At the r2SCAN level, Pb₃GeO₈ (space group P2, #3) ((001) plane strained biaxially by -4.5%, remaining dimensions unchanged) shows a mean nearest-neighbour distance of 1.951 Å, a shortest bond length from O to its first coordination sphere of 1.835 Å and a distance from oxygen to the furthest atom in its first coordination sphere of 2.148 Å.
According to HSE06+D3, β-indium(II) selenide (space group P6₃/mmc, #194) (+1.12% shear, axes [112̄0] and [11̄00]) has a mean nearest-neighbour distance of 2.636 Å, a shortest bond length from In to its first coordination sphere of 2.636 Å and a distance from indium to the furthest atom in its first coordination sphere of 2.789 Å.
At the r2SCAN level, Zr₄O₂SbS (space group P6̄m2, #187) (+1.5% shear, axes [0001] and [11̄00]) shows a mean nearest-neighbour distance of 2.416 Å, a shortest bond length from Sb to its first coordination sphere of 2.938 Å and a distance from antimony to the furthest atom in its first coordination sphere of 2.987 Å.
At the rVV10 level, V₂Pt₂Se₅Te₃ (space group P3m1, #156) (at the lattice parameters of Ta₂Pt₂Se₅Te₃) shows a mean nearest-neighbour distance of 2.633 Å and a V-site bond length averaged over the 6 nearest neighbours of 2.677 Å.
At the rev-vdW-DF2 level, VSn₂SSe₅ (space group P3m1, #156) (at the lattice parameters of TaSn₂SSe₅) shows a mean nearest-neighbour distance of 2.637 Å and a V-site bond length averaged over the 6 nearest neighbours of 2.566 Å.
At the PBEsol level, manganese mononitride (space group I4/mmm, #139) ((100) plane strained biaxially by +2%, remaining dimensions unchanged) shows a mean nearest-neighbour distance of 2.060 Å, a shortest bond length from N to its first coordination sphere of 2.060 Å and a distance from nitrogen to the furthest atom in its first coordination sphere of 2.072 Å.
According to r2SCAN, V2IrRh (space group Cmmm) (+5.4% shear strain between [100] and [001]) has a mean nearest-neighbour distance of 2.460 Å, a shortest bond length from Ir to its first coordination sphere of 2.583 Å and a distance from iridium to the furthest atom in its first coordination sphere of 2.912 Å.
At the r2SCAN level, aluminum indium arsenide (AlIn₅As₆) (space group P31m, #157) (at the lattice parameters of AlIn₅Sb₆) shows a mean nearest-neighbour distance of 2.754 Å and an As-site bond length averaged over the 4 nearest neighbours of 2.812 Å.
According to r2SCAN, α′-Ag₃In (space group Pm3̄m, #221) (uniaxial [111] strain of +3.6%, laterally clamped) has a mean nearest-neighbour distance of 2.961 Å, a shortest bond length from Ag to its first coordination sphere of 2.961 Å and a distance from silver to the furthest atom in its first coordination sphere of 3.033 Å.
At the PBEsol level, Fe₂Pd₃ intermetallic (space group Cmcm, #63) (↑↓↑↓ spin order) shows a mean nearest-neighbour distance of 2.628 Å.
According to r2SCAN, silver gold cadmium antimonide (Ag₇AuCd₂Sb) (space group Cm, #8) (at the lattice parameters of Ag₇AuGa₂Sb) has a mean nearest-neighbour distance of 2.846 Å and a Cd-site bond length averaged over the 12 nearest neighbours of 2.931 Å.
At the r2SCAN level, copper tin arsenide (CuSn₂As₃) (space group Cc, #9) (+1.5% shear, axes [100] and [010]) shows a mean nearest-neighbour distance of 2.458 Å, a shortest bond length from As to its first coordination sphere of 2.363 Å and a distance from arsenic to the furthest atom in its first coordination sphere of 2.669 Å.